DFT results

## adsorbed Bi monomer at a type-B step (triangular microfacet) on Pt(111)
transition-state theory on r²SCAN+rVV10 with PBEsol's prefactor results
remark: this method missed its lab check on barriers; the slab's magnetism may be an artefact
rate per path of hopping on the terrace (25 °C): 3.9e+07 s⁻¹
rate per path of hopping on the terrace (100 °C): 3.3e+08 s⁻¹
rate per path of hopping on the terrace (250 °C): 3.8e+09 s⁻¹
rate per path of hopping on the terrace (400 °C): 1.5e+10 s⁻¹

## single Zn adatom at an A step (with a square microfacet) of Re(0001)
transition-state theory on r²SCAN+rVV10 results
remark: this method missed its lab check on barriers
rate per path of hopping on the terrace (25 °C): 1.5e+10 s⁻¹
rate per path of hopping on the terrace (100 °C): 4e+10 s⁻¹